Computed values

## GeSb2SeTe3, nanosheet, biaxially strained in plane by +1%
PET-OMAD-S (machine-learned potential) results
energy difference ΔE with respect to the unstrained lattice: 1.169 meV per atom
avg. in-plane σ2D (tension > 0): 0.847 N/m